Calculated properties

When ordered BaCl<sub>0.4</sub>Br<sub>1.6</sub> (P4/n, No. 85) is calculated with PBEsol (remark: doubtful), the hole conductivity effective mass (directional harmonic mean) is 1.400 m0.
When Y<sub>2</sub>ScInN<sub>4</sub> (R3m, No. 160) is calculated with WC, the hole conductivity effective mass (directional harmonic mean) is 0.423 m0.
We ran PBEsol on Ga5P4As (R3m) (+1.6% uniaxial strain along [1-100], other dimensions held) and found that its hole conductivity effective mass (directional harmonic mean) is 0.184 m0, its strain energy E<sub>s</sub> is 2.544 meV atom⁻¹ and its uniaxial stress (+ tensile, − compressive) is 2.444 GPa.
We ran rev-vdW-DF2 on cubic MoF<sub>6</sub> (remark: doubtful) and found that its hole conductivity effective mass (directional harmonic mean) is 8.580 m0.
We ran LDA on ZnSiN<sub>2</sub> (R3m, No. 160) (under 5 GPa pressure) and found that its hole conductivity effective mass (directional harmonic mean) is 0.673 m0.
When InAlO3 (R3m) (-2% biaxial strain in the (11-20) plane) is calculated with PBEsol (remark: doubtful), the hole conductivity effective mass (directional harmonic mean) is 1.580 m0.
When In<sub>2</sub>Ga<sub>3</sub>AlAs<sub>6</sub> (P1, No. 1) (-2.4% biaxial strain parallel to (001)) is calculated with r2SCAN, the hole conductivity effective mass (directional harmonic mean) is 0.156 m0, the strain energy E<sub>s</sub> is 14.82 meV atom⁻¹ and the mean in-plane stress (negative in compression) is -4.090 GPa.
When ordered Ge<sub>0.1875</sub>Si<sub>0.8125</sub> (Cm, No. 8) (+2% uniaxial deformation along [100]) is calculated with r2SCAN, the hole conductivity effective mass (directional harmonic mean) is 0.190 m0.
When ordered Ge<sub>0.5</sub>Si<sub>2.5</sub>N<sub>4</sub> (I-4, No. 82) (-1% biaxial strain parallel to (110)) is calculated with LDA (remark: doubtful), the hole conductivity effective mass (directional harmonic mean) is 1.336 m0.
When PbCd<sub>3</sub>Se<sub>2</sub>Te<sub>2</sub> (Cm, No. 8) is calculated with PW91, the hole conductivity effective mass (directional harmonic mean) is 0.522 m0.
We ran r2SCAN on SnWO<sub>5</sub> (Pm, No. 6) (-0.8% biaxial strain parallel to (001)) (remark: doubtful) and found that its hole conductivity effective mass (directional harmonic mean) is 2.076 m0.
We ran r2SCAN on YScSi<sub>2</sub>O<sub>7</sub> (C2, No. 5) (remark: doubtful) and found that its hole conductivity effective mass (directional harmonic mean) is 2.337 m0.
When Na<sub>6</sub>BiSbO<sub>8</sub> (P2, No. 3) (-4.5% biaxial strain in (100), no Poisson relaxation) is calculated with PBEsol (remark: doubtful), the hole conductivity effective mass (directional harmonic mean) is 4.118 m0.
We ran PBE on CaV<sub>2</sub>O<sub>6</sub> (C2/m, No. 12) (remark: doubtful) and found that its hole conductivity effective mass (directional harmonic mean) is 6.299 m0.
When Al2GeSiO7 (Cm) is calculated with r2SCAN (remark: doubtful), the hole conductivity effective mass (directional harmonic mean) is 1.918 m0.
We ran PBEsol on corundum-type Ga<sub>2</sub>O<sub>3</sub> and found that its hole conductivity effective mass (directional harmonic mean) is 1.375 m0.
We ran rVV10 on rhombohedral GeBiSbTe₄ (No. 166) (under 4 GPa pressure) (remark: doubtful: the gap is so narrow that the bands may be inverted) and found that its hole conductivity effective mass (directional harmonic mean) is 0.027 m0.
When Cd<sub>2</sub>AlIn<sub>3</sub>O<sub>8</sub> (R-3m, No. 166) is calculated with LDA (remark: doubtful), the hole conductivity effective mass (directional harmonic mean) is 1.855 m0.
We ran PBE on TlGaTeSe (Amm2) and found that its hole conductivity effective mass (directional harmonic mean) is 0.462 m0.
When Al<sub>2</sub>Ga<sub>2</sub>P<sub>3</sub>As (Pm, No. 6) (-1.6% uniaxial deformation along [100]) is calculated with r2SCAN+D4, the hole conductivity effective mass (directional harmonic mean) is 0.338 m0.
We ran PBEsol on InAl<sub>3</sub>P<sub>2</sub>As<sub>2</sub> (P3m1, No. 156) (with the lattice vectors of GaAl<sub>3</sub>P<sub>2</sub>As<sub>2</sub>) and found that its hole conductivity effective mass (directional harmonic mean) is 0.276 m0.
We ran PBE+D3(BJ) on ordered MoSe<sub>1.75</sub>Te<sub>0.25</sub> (Pm, No. 6) (+1.5% biaxial strain parallel to (001)) and found that its hole conductivity effective mass (directional harmonic mean) is 0.897 m0, its strain energy E<sub>s</sub> is 5.459 meV atom⁻¹ and its mean in-plane stress (negative in compression) is 2.992 GPa.
When calcite LuBO<sub>3</sub> (R-3c, No. 167) (-1% biaxial strain parallel to (0001)) is calculated with PBEsol, the hole conductivity effective mass (directional harmonic mean) is 1.255 m0, the strain energy E<sub>s</sub> is 2.116 meV atom⁻¹ and the mean in-plane stress (negative in compression) is -2.810 GPa.
We ran PBE on a two-dimensional crystal of W<sub>2</sub>MoS<sub>6</sub> (uniaxial strain of +4.8% parallel to the shortest primitive vector, no Poisson relaxation) and found that its hole conductivity effective mass (directional harmonic mean) is 1.823 m0.
When ordered GaP<sub>0.375</sub>As<sub>0.625</sub> (Amm2, No. 38) is calculated with r2SCAN, the hole conductivity effective mass (directional harmonic mean) is 0.185 m0.
When CaPbTi<sub>2</sub>O<sub>6</sub> (Pmm2, No. 25) is calculated with revTPSS (remark: doubtful), the hole conductivity effective mass (directional harmonic mean) is 1.361 m0.
When ordered Ga<sub>0.75</sub>Al<sub>0.25</sub>P (P3m1, No. 156) (+1% uniaxial deformation along [0001]) is calculated with rSCAN, the hole conductivity effective mass (directional harmonic mean) is 0.302 m0, the strain energy E<sub>s</sub> is 1.124 meV atom⁻¹ and the uniaxial stress (+ tensile, − compressive) is 1.814 GPa.
When HfSSe (R3m, No. 160) (+2% uniaxial deformation along [1-100]) is calculated with PBE, the hole conductivity effective mass (directional harmonic mean) is 0.353 m0, the strain energy E<sub>s</sub> is 1.803 meV atom⁻¹ and the uniaxial stress (+ tensile, − compressive) is 1.365 GPa.
When HgMg<sub>5</sub>Se<sub>2</sub>Te<sub>4</sub> (P3m1, No. 156) is calculated with PBEsol, the hole conductivity effective mass (directional harmonic mean) is 0.311 m0.
When Tl<sub>2</sub>SrPbI<sub>6</sub> (C2/m, No. 12) (-4.5% biaxial strain parallel to (001)) is calculated with PBEsol (remark: doubtful), the hole conductivity effective mass (directional harmonic mean) is 0.413 m0.
When a two-dimensional crystal of AgBP<sub>2</sub>S<sub>6</sub> is calculated with PBE, the hole conductivity effective mass (directional harmonic mean) is 0.839 m0.
When hexagonal GaP is calculated with PBE, the hole conductivity effective mass (directional harmonic mean) is 0.242 m0, the Hill-averaged shear modulus G<sub>H</sub> is 50.58 GPa, the Young's modulus (Voigt–Reuss–Hill average) is 124.4 GPa, the elastic stiffness constant C<sub>11</sub> is 150.4 GPa and the elastic stiffness constant C<sub>12</sub> is 46.87 GPa. Experimentally, GaP (F-43m) has a hole mass of 0.6 m_e (weighted average) and a shear modulus of 56 GPa (polycrystal, 298 K). Experimentally, GaP (zincblende, F-43m) has a Young's modulus of 142.9 GPa (isotropic polycrystal average).